1. gaseous SiH3Cl, name: chlorosilane: binary-encounter-Bethe (BEB) theory on Hartree-Fock orbitals with an ωB97M-V threshold (remark: not checked against measurements) electron-impact ionization rate coefficient (Maxwellian electrons, kT = 2 eV) 1.2e-16 m³/s, electron-impact ionization rate coefficient (Maxwellian electrons, kT = 3 eV) 1.3e-15 m³/s, electron-impact ionization rate coefficient (Maxwellian electrons, kT = 5 eV) 9.5e-15 m³/s, electron-impact ionization rate coefficient (Maxwellian electrons, kT = 10 eV) 5.3e-14 m³/s
2. gaseous Cu(PMe3), name: (trimethylphosphine)copper: binary-encounter-Bethe (BEB) theory on Hartree-Fock orbitals with an ωB97M-V threshold (remark: not checked against measurements; Hartree-Fock's electronic state may differ from DFT's) electron-impact ionization rate coefficient (Maxwellian electrons, kT = 2 eV) 3.7e-15 m³/s, electron-impact ionization rate coefficient (Maxwellian electrons, kT = 3 eV) 1.2e-14 m³/s, electron-impact ionization rate coefficient (Maxwellian electrons, kT = 5 eV) 3.8e-14 m³/s, electron-impact ionization rate coefficient (Maxwellian electrons, kT = 10 eV) 1.3e-13 m³/s
3. gaseous Hf(NMe2)2, name: bis(dimethylamido)hafnium: binary-encounter-Bethe (BEB) theory on Hartree-Fock orbitals with an ωB97M-V threshold (remark: not checked against measurements; Hartree-Fock's electronic state may differ from DFT's) electron-impact ionization rate coefficient (Maxwellian electrons, kT = 2 eV) 3e-15 m³/s, electron-impact ionization rate coefficient (Maxwellian electrons, kT = 3 eV) 1.2e-14 m³/s, electron-impact ionization rate coefficient (Maxwellian electrons, kT = 5 eV) 4.8e-14 m³/s, electron-impact ionization rate coefficient (Maxwellian electrons, kT = 10 eV) 1.8e-13 m³/s
4. gaseous V(SiH3)3, name: tris(silyl)vanadium: binary-encounter-Bethe (BEB) theory on Hartree-Fock orbitals with an ωB97M-V threshold (remark: not checked against measurements; Hartree-Fock's electronic state may differ from DFT's) electron-impact ionization rate coefficient (Maxwellian electrons, kT = 2 eV) 1.1e-15 m³/s, electron-impact ionization rate coefficient (Maxwellian electrons, kT = 3 eV) 6.5e-15 m³/s, electron-impact ionization rate coefficient (Maxwellian electrons, kT = 5 eV) 3.4e-14 m³/s, electron-impact ionization rate coefficient (Maxwellian electrons, kT = 10 eV) 1.5e-13 m³/s
5. gaseous MoCl, name: molybdenum monochloride: binary-encounter-Bethe (BEB) theory on Hartree-Fock orbitals with an ωB97M-V threshold (remark: not checked against measurements; Hartree-Fock's electronic state may differ from DFT's) electron-impact ionization rate coefficient (Maxwellian electrons, kT = 2 eV) 5.3e-16 m³/s, electron-impact ionization rate coefficient (Maxwellian electrons, kT = 3 eV) 3.5e-15 m³/s, electron-impact ionization rate coefficient (Maxwellian electrons, kT = 5 eV) 1.9e-14 m³/s, electron-impact ionization rate coefficient (Maxwellian electrons, kT = 10 eV) 8e-14 m³/s
6. gaseous LaBr2, name: lanthanum dibromide: binary-encounter-Bethe (BEB) theory on Hartree-Fock orbitals with an ωB97M-V threshold (remark: not checked against measurements; Hartree-Fock's electronic state may differ from DFT's) electron-impact ionization rate coefficient (Maxwellian electrons, kT = 2 eV) 2.2e-15 m³/s, electron-impact ionization rate coefficient (Maxwellian electrons, kT = 3 eV) 9.5e-15 m³/s, electron-impact ionization rate coefficient (Maxwellian electrons, kT = 5 eV) 3.9e-14 m³/s, electron-impact ionization rate coefficient (Maxwellian electrons, kT = 10 eV) 1.4e-13 m³/s
7. gaseous ZnEt(OEt), name: ethoxo(ethyl)zinc: binary-encounter-Bethe (BEB) theory on Hartree-Fock orbitals with an ωB97M-V threshold (remark: not checked against measurements) electron-impact ionization rate coefficient (Maxwellian electrons, kT = 2 eV) 3.2e-16 m³/s, electron-impact ionization rate coefficient (Maxwellian electrons, kT = 3 eV) 2.6e-15 m³/s, electron-impact ionization rate coefficient (Maxwellian electrons, kT = 5 eV) 1.8e-14 m³/s, electron-impact ionization rate coefficient (Maxwellian electrons, kT = 10 eV) 9.6e-14 m³/s
8. gaseous NbF5(PH3), name: pentafluoro(phosphine)niobium: binary-encounter-Bethe (BEB) theory on Hartree-Fock orbitals with an ωB97M-V threshold (remark: not checked against measurements; Hartree-Fock's electronic state may differ from DFT's) electron-impact ionization rate coefficient (Maxwellian electrons, kT = 2 eV) 5.1e-17 m³/s, electron-impact ionization rate coefficient (Maxwellian electrons, kT = 3 eV) 6.5e-16 m³/s, electron-impact ionization rate coefficient (Maxwellian electrons, kT = 5 eV) 6.6e-15 m³/s, electron-impact ionization rate coefficient (Maxwellian electrons, kT = 10 eV) 5e-14 m³/s
9. gaseous BH3(NCMe), name: (acetonitrile)trihydridoboron: binary-encounter-Bethe (BEB) theory on Hartree-Fock orbitals with an ωB97M-V threshold (remark: not checked against measurements) electron-impact ionization rate coefficient (Maxwellian electrons, kT = 2 eV) 2.5e-16 m³/s, electron-impact ionization rate coefficient (Maxwellian electrons, kT = 3 eV) 2e-15 m³/s, electron-impact ionization rate coefficient (Maxwellian electrons, kT = 5 eV) 1.3e-14 m³/s, electron-impact ionization rate coefficient (Maxwellian electrons, kT = 10 eV) 6.4e-14 m³/s
10. gaseous SnF4(OH2), name: aquatetrafluorotin: binary-encounter-Bethe (BEB) theory on Hartree-Fock orbitals with an ωB97M-V threshold (remark: not checked against measurements; its ionization threshold is unsure) electron-impact ionization rate coefficient (Maxwellian electrons, kT = 2 eV) 1.3e-17 m³/s, electron-impact ionization rate coefficient (Maxwellian electrons, kT = 3 eV) 2.6e-16 m³/s, electron-impact ionization rate coefficient (Maxwellian electrons, kT = 5 eV) 3.5e-15 m³/s, electron-impact ionization rate coefficient (Maxwellian electrons, kT = 10 eV) 3.2e-14 m³/s
11. gaseous CH2NH2, name: aminomethyl radical: binary-encounter-Bethe (BEB) theory on Hartree-Fock orbitals with an ωB97M-V threshold (remark: not checked against measurements) electron-impact ionization rate coefficient (Maxwellian electrons, kT = 2 eV) 4.2e-16 m³/s, electron-impact ionization rate coefficient (Maxwellian electrons, kT = 3 eV) 2e-15 m³/s, electron-impact ionization rate coefficient (Maxwellian electrons, kT = 5 eV) 9.2e-15 m³/s, electron-impact ionization rate coefficient (Maxwellian electrons, kT = 10 eV) 4e-14 m³/s
12. gaseous SiCl2Br, name: bromodichlorosilyl radical: binary-encounter-Bethe (BEB) theory on Hartree-Fock orbitals with an ωB97M-V threshold (remark: not checked against measurements) electron-impact ionization rate coefficient (Maxwellian electrons, kT = 2 eV) 3e-16 m³/s, electron-impact ionization rate coefficient (Maxwellian electrons, kT = 3 eV) 2.6e-15 m³/s, electron-impact ionization rate coefficient (Maxwellian electrons, kT = 5 eV) 1.7e-14 m³/s, electron-impact ionization rate coefficient (Maxwellian electrons, kT = 10 eV) 9.1e-14 m³/s
13. gaseous Fe(CO)3(OH2), name: aquatricarbonyliron: binary-encounter-Bethe (BEB) theory on Hartree-Fock orbitals with an ωB97M-V threshold (remark: not checked against measurements; Hartree-Fock's electronic state may differ from DFT's) electron-impact ionization rate coefficient (Maxwellian electrons, kT = 2 eV) 7e-16 m³/s, electron-impact ionization rate coefficient (Maxwellian electrons, kT = 3 eV) 3.4e-15 m³/s, electron-impact ionization rate coefficient (Maxwellian electrons, kT = 5 eV) 1.6e-14 m³/s, electron-impact ionization rate coefficient (Maxwellian electrons, kT = 10 eV) 7.7e-14 m³/s
14. gaseous GaBr3(CO), name: tribromo(carbonyl)gallium: binary-encounter-Bethe (BEB) theory on Hartree-Fock orbitals with an ωB97M-V threshold (remark: not checked against measurements) electron-impact ionization rate coefficient (Maxwellian electrons, kT = 2 eV) 3.7e-16 m³/s, electron-impact ionization rate coefficient (Maxwellian electrons, kT = 3 eV) 3.4e-15 m³/s, electron-impact ionization rate coefficient (Maxwellian electrons, kT = 5 eV) 2.3e-14 m³/s, electron-impact ionization rate coefficient (Maxwellian electrons, kT = 10 eV) 1.2e-13 m³/s
15. gaseous YI3, name: yttrium triiodide: binary-encounter-Bethe (BEB) theory on Hartree-Fock orbitals with an ωB97M-V threshold (remark: not checked against measurements; Hartree-Fock's electronic state may differ from DFT's) electron-impact ionization rate coefficient (Maxwellian electrons, kT = 2 eV) 9.7e-16 m³/s, electron-impact ionization rate coefficient (Maxwellian electrons, kT = 3 eV) 7.3e-15 m³/s, electron-impact ionization rate coefficient (Maxwellian electrons, kT = 5 eV) 4.2e-14 m³/s, electron-impact ionization rate coefficient (Maxwellian electrons, kT = 10 eV) 1.8e-13 m³/s
16. gaseous GeHEt3, name: triethylgermane: binary-encounter-Bethe (BEB) theory on Hartree-Fock orbitals with an ωB97M-V threshold (remark: not checked against measurements) electron-impact ionization rate coefficient (Maxwellian electrons, kT = 2 eV) 4.8e-16 m³/s, electron-impact ionization rate coefficient (Maxwellian electrons, kT = 3 eV) 4e-15 m³/s, electron-impact ionization rate coefficient (Maxwellian electrons, kT = 5 eV) 2.7e-14 m³/s, electron-impact ionization rate coefficient (Maxwellian electrons, kT = 10 eV) 1.4e-13 m³/s
17. gaseous Ir(OH)3, name: trihydroxoiridium: binary-encounter-Bethe (BEB) theory on Hartree-Fock orbitals with an ωB97M-V threshold (remark: not checked against measurements; Hartree-Fock's electronic state may differ from DFT's) electron-impact ionization rate coefficient (Maxwellian electrons, kT = 2 eV) 2.6e-16 m³/s, electron-impact ionization rate coefficient (Maxwellian electrons, kT = 3 eV) 1.9e-15 m³/s, electron-impact ionization rate coefficient (Maxwellian electrons, kT = 5 eV) 1.2e-14 m³/s, electron-impact ionization rate coefficient (Maxwellian electrons, kT = 10 eV) 6.5e-14 m³/s
18. gaseous XeF2, name: xenon difluoride: binary-encounter-Bethe (BEB) theory on Hartree-Fock orbitals with an ωB97M-V threshold (remark: not checked against measurements) electron-impact ionization rate coefficient (Maxwellian electrons, kT = 2 eV) 4.8e-17 m³/s, electron-impact ionization rate coefficient (Maxwellian electrons, kT = 3 eV) 5.6e-16 m³/s, electron-impact ionization rate coefficient (Maxwellian electrons, kT = 5 eV) 4.9e-15 m³/s, electron-impact ionization rate coefficient (Maxwellian electrons, kT = 10 eV) 3.2e-14 m³/s
19. gaseous Co(SiCl3)(CO)2, name: dicarbonyl(trichlorosilyl)cobalt: binary-encounter-Bethe (BEB) theory on Hartree-Fock orbitals with an ωB97M-V threshold (remark: not checked against measurements; its ionization threshold is unsure; Hartree-Fock's electronic state may differ from DFT's; a ground state's spin is unsure) electron-impact ionization rate coefficient (Maxwellian electrons, kT = 2 eV) 4.4e-16 m³/s, electron-impact ionization rate coefficient (Maxwellian electrons, kT = 3 eV) 3.3e-15 m³/s, electron-impact ionization rate coefficient (Maxwellian electrons, kT = 5 eV) 2.2e-14 m³/s, electron-impact ionization rate coefficient (Maxwellian electrons, kT = 10 eV) 1.2e-13 m³/s
20. gaseous AlCl3(py), name: trichloro(pyridine)aluminium: binary-encounter-Bethe (BEB) theory on Hartree-Fock orbitals with an ωB97M-V threshold (remark: not checked against measurements) electron-impact ionization rate coefficient (Maxwellian electrons, kT = 2 eV) 3.8e-16 m³/s, electron-impact ionization rate coefficient (Maxwellian electrons, kT = 3 eV) 3.7e-15 m³/s, electron-impact ionization rate coefficient (Maxwellian electrons, kT = 5 eV) 2.7e-14 m³/s, electron-impact ionization rate coefficient (Maxwellian electrons, kT = 10 eV) 1.5e-13 m³/s
21. gaseous Cr(PF3)2, name: bis(trifluorophosphine)chromium: binary-encounter-Bethe (BEB) theory on Hartree-Fock orbitals with an ωB97M-V threshold (remark: not checked against measurements; Hartree-Fock's electronic state may differ from DFT's) electron-impact ionization rate coefficient (Maxwellian electrons, kT = 2 eV) 6.5e-16 m³/s, electron-impact ionization rate coefficient (Maxwellian electrons, kT = 3 eV) 3.1e-15 m³/s, electron-impact ionization rate coefficient (Maxwellian electrons, kT = 5 eV) 1.5e-14 m³/s, electron-impact ionization rate coefficient (Maxwellian electrons, kT = 10 eV) 7.4e-14 m³/s
22. gaseous CCl4, name: carbon tetrachloride: binary-encounter-Bethe (BEB) theory on Hartree-Fock orbitals with an ωB97M-V threshold (remark: not checked against measurements) electron-impact ionization rate coefficient (Maxwellian electrons, kT = 2 eV) 2.1e-16 m³/s, electron-impact ionization rate coefficient (Maxwellian electrons, kT = 3 eV) 2.1e-15 m³/s, electron-impact ionization rate coefficient (Maxwellian electrons, kT = 5 eV) 1.6e-14 m³/s, electron-impact ionization rate coefficient (Maxwellian electrons, kT = 10 eV) 9.1e-14 m³/s
23. gaseous Cu(NH3), name: amminecopper: binary-encounter-Bethe (BEB) theory on Hartree-Fock orbitals with an ωB97M-V threshold (remark: not checked against measurements; Hartree-Fock's electronic state may differ from DFT's) electron-impact ionization rate coefficient (Maxwellian electrons, kT = 2 eV) 2.1e-15 m³/s, electron-impact ionization rate coefficient (Maxwellian electrons, kT = 3 eV) 7.2e-15 m³/s, electron-impact ionization rate coefficient (Maxwellian electrons, kT = 5 eV) 2.3e-14 m³/s, electron-impact ionization rate coefficient (Maxwellian electrons, kT = 10 eV) 7e-14 m³/s
24. gaseous Hf(OtBu)2, name: bis(tert-butoxo)hafnium: binary-encounter-Bethe (BEB) theory on Hartree-Fock orbitals with an ωB97M-V threshold (remark: not checked against measurements; Hartree-Fock's electronic state may differ from DFT's) electron-impact ionization rate coefficient (Maxwellian electrons, kT = 2 eV) 2.3e-15 m³/s, electron-impact ionization rate coefficient (Maxwellian electrons, kT = 3 eV) 1e-14 m³/s, electron-impact ionization rate coefficient (Maxwellian electrons, kT = 5 eV) 4.7e-14 m³/s, electron-impact ionization rate coefficient (Maxwellian electrons, kT = 10 eV) 2.1e-13 m³/s
25. gaseous SFCl, name: chlorofluorosulfur: binary-encounter-Bethe (BEB) theory on Hartree-Fock orbitals with an ωB97M-V threshold (remark: not checked against measurements) electron-impact ionization rate coefficient (Maxwellian electrons, kT = 2 eV) 1.6e-16 m³/s, electron-impact ionization rate coefficient (Maxwellian electrons, kT = 3 eV) 1.3e-15 m³/s, electron-impact ionization rate coefficient (Maxwellian electrons, kT = 5 eV) 8.4e-15 m³/s, electron-impact ionization rate coefficient (Maxwellian electrons, kT = 10 eV) 4.5e-14 m³/s
26. gaseous PdCl2(PMe3), name: dichloro(trimethylphosphine)palladium: binary-encounter-Bethe (BEB) theory on Hartree-Fock orbitals with an ωB97M-V threshold (remark: not checked against measurements; Hartree-Fock's electronic state may differ from DFT's) electron-impact ionization rate coefficient (Maxwellian electrons, kT = 2 eV) 5.4e-16 m³/s, electron-impact ionization rate coefficient (Maxwellian electrons, kT = 3 eV) 4.4e-15 m³/s, electron-impact ionization rate coefficient (Maxwellian electrons, kT = 5 eV) 2.9e-14 m³/s, electron-impact ionization rate coefficient (Maxwellian electrons, kT = 10 eV) 1.5e-13 m³/s
27. gaseous Mo(SiH3)F5, name: pentafluoro(silyl)molybdenum: binary-encounter-Bethe (BEB) theory on Hartree-Fock orbitals with an ωB97M-V threshold (remark: not checked against measurements; Hartree-Fock's electronic state may differ from DFT's) electron-impact ionization rate coefficient (Maxwellian electrons, kT = 2 eV) 7e-17 m³/s, electron-impact ionization rate coefficient (Maxwellian electrons, kT = 3 eV) 7.7e-16 m³/s, electron-impact ionization rate coefficient (Maxwellian electrons, kT = 5 eV) 7.1e-15 m³/s, electron-impact ionization rate coefficient (Maxwellian electrons, kT = 10 eV) 5.2e-14 m³/s
28. gaseous Cu(NH2)(acac), name: (acetylacetonato)(amido)copper: binary-encounter-Bethe (BEB) theory on Hartree-Fock orbitals with an ωB97M-V threshold (remark: not checked against measurements; its ionization threshold is unsure; Hartree-Fock's electronic state may differ from DFT's) electron-impact ionization rate coefficient (Maxwellian electrons, kT = 2 eV) 6.3e-16 m³/s, electron-impact ionization rate coefficient (Maxwellian electrons, kT = 3 eV) 4e-15 m³/s, electron-impact ionization rate coefficient (Maxwellian electrons, kT = 5 eV) 2.3e-14 m³/s, electron-impact ionization rate coefficient (Maxwellian electrons, kT = 10 eV) 1.2e-13 m³/s
29. gaseous TaOCl2, name: dichlorooxotantalum: binary-encounter-Bethe (BEB) theory on Hartree-Fock orbitals with an ωB97M-V threshold (remark: not checked against measurements; Hartree-Fock's electronic state may differ from DFT's) electron-impact ionization rate coefficient (Maxwellian electrons, kT = 2 eV) 1.8e-16 m³/s, electron-impact ionization rate coefficient (Maxwellian electrons, kT = 3 eV) 1.7e-15 m³/s, electron-impact ionization rate coefficient (Maxwellian electrons, kT = 5 eV) 1.2e-14 m³/s, electron-impact ionization rate coefficient (Maxwellian electrons, kT = 10 eV) 7.1e-14 m³/s
30. gaseous TeMe(CF3), name: methyl(trifluoromethyl)tellurium: binary-encounter-Bethe (BEB) theory on Hartree-Fock orbitals with an ωB97M-V threshold (remark: not checked against measurements) electron-impact ionization rate coefficient (Maxwellian electrons, kT = 2 eV) 4.6e-16 m³/s, electron-impact ionization rate coefficient (Maxwellian electrons, kT = 3 eV) 2.9e-15 m³/s, electron-impact ionization rate coefficient (Maxwellian electrons, kT = 5 eV) 1.6e-14 m³/s, electron-impact ionization rate coefficient (Maxwellian electrons, kT = 10 eV) 7.6e-14 m³/s
31. gaseous AsS2, name: arsenic disulfide: binary-encounter-Bethe (BEB) theory on Hartree-Fock orbitals with an ωB97M-V threshold (remark: not checked against measurements; its ionization threshold is unsure) electron-impact ionization rate coefficient (Maxwellian electrons, kT = 2 eV) 4.4e-16 m³/s, electron-impact ionization rate coefficient (Maxwellian electrons, kT = 3 eV) 3.3e-15 m³/s, electron-impact ionization rate coefficient (Maxwellian electrons, kT = 5 eV) 2e-14 m³/s, electron-impact ionization rate coefficient (Maxwellian electrons, kT = 10 eV) 9e-14 m³/s
32. gaseous RuOF3, name: trifluorooxoruthenium: binary-encounter-Bethe (BEB) theory on Hartree-Fock orbitals with an ωB97M-V threshold (remark: not checked against measurements; Hartree-Fock's electronic state may differ from DFT's) electron-impact ionization rate coefficient (Maxwellian electrons, kT = 2 eV) 2e-17 m³/s, electron-impact ionization rate coefficient (Maxwellian electrons, kT = 3 eV) 2.9e-16 m³/s, electron-impact ionization rate coefficient (Maxwellian electrons, kT = 5 eV) 3.4e-15 m³/s, electron-impact ionization rate coefficient (Maxwellian electrons, kT = 10 eV) 2.9e-14 m³/s